DFT results

| Crystal | Space group | System | Functional | Remark | Result |
|---|---|---|---|---|---|
| trigonal TaTiC | No. 156 | - | DFT-PBEsol | - | DOS near E_F (about ±0.2 eV) 0.965 states/eV per atom; mean Fermi speed 2.715 10⁵ m/s; directionally averaged bare plasma frequency 4.366 eV; basal-plane Drude plasma energy ħω_p 4.342 eV; bare c-axis plasma frequency ω_p,c 4.413 eV; (ρλ)_avg over directions 8.059 10⁻¹⁶ Ω m² |
| D022 NbAl3 | - | at 5 gigapascals | DFT-r2SCAN | - | DOS near E_F (about ±0.2 eV) 0.110 states/eV per atom |
| tetragonal W2Al3 | No. 139 | - | DFT-PBEsol | - | DOS near E_F (about ±0.2 eV) 0.486 states/eV per atom; Voigt–Reuss–Hill shear modulus 65.03 GPa; Young's modulus (Voigt–Reuss–Hill average) 172.2 GPa; single-crystal elastic constant C11 190.0 GPa; single-crystal elastic constant C12 165.7 GPa; single-crystal elastic constant C13 118.0 GPa |
| hexagonal TiMo2CN2 | No. 187 | - | DFT-r2SCAN | - | DOS near E_F (about ±0.2 eV) 0.340 states/eV per atom |
| hcp Hf | - | at 4 gigapascals | DFT-r2SCAN | - | DOS near E_F (about ±0.2 eV) 0.656 states/eV per atom; mean Fermi speed 4.264 10⁵ m/s; directionally averaged bare plasma frequency 4.374 eV; basal-plane Drude plasma energy ħω_p 4.279 eV; bare c-axis plasma frequency ω_p,c 4.556 eV; (ρλ)_avg over directions 13.82 10⁻¹⁶ Ω m² |
| hexagonal HfVNb2N4 | No. 187 | - | DFT-PBEsol | - | DOS near E_F (about ±0.2 eV) 0.256 states/eV per atom; Voigt–Reuss–Hill shear modulus 185.4 GPa; Young's modulus (Voigt–Reuss–Hill average) 465.7 GPa; single-crystal elastic constant C11 579.8 GPa; single-crystal elastic constant C12 183.3 GPa; single-crystal elastic constant C13 174.0 GPa |
| fcc Ca | Fm-3m | -3% biaxial strain in the (001) plane | DFT-PBEsol | - | DOS near E_F (about ±0.2 eV) 1.271 states/eV per atom; mean Fermi speed 3.530 10⁵ m/s; directionally averaged bare plasma frequency 3.926 eV; basal-plane Drude plasma energy ħω_p 3.948 eV; bare c-axis plasma frequency ω_p,c 3.883 eV; (ρλ)_avg over directions 12.21 10⁻¹⁶ Ω m² |
| D022 VAl3 | I4/mmm | +2% biaxial strain in the (001) plane | RPBE | doubtful | DOS near E_F (about ±0.2 eV) 0.211 states/eV per atom |
| Cu3Au-type PtCu3 | - | at 1.5 gigapascals | r2SCAN+rVV10 | doubtful | DOS near E_F (about ±0.2 eV) 0.422 states/eV per atom; mean Fermi speed 5.599 10⁵ m/s |
| cubic Li2RhAl | No. 216 | at the lattice parameters of Li2RhGa | SCAN | - | DOS near E_F (about ±0.2 eV) 0.307 states/eV per atom; mean Fermi speed 8.322 10⁵ m/s |
| TaMo2Pt | P42/mmc | - | r2SCAN+SOC | - | DOS near E_F (about ±0.2 eV) 1.081 states/eV per atom |
| tetragonal PtRhCu2 | No. 119 | - | DFT-PBEsol | - | DOS near E_F (about ±0.2 eV) 1.287 states/eV per atom; mean Fermi speed 1.947 10⁵ m/s; spin polarisation of the electronic states near the Fermi level -5.86 %; Voigt–Reuss–Hill shear modulus 69.85 GPa; Young's modulus (Voigt–Reuss–Hill average) 189.8 GPa; single-crystal elastic constant C11 269.4 GPa |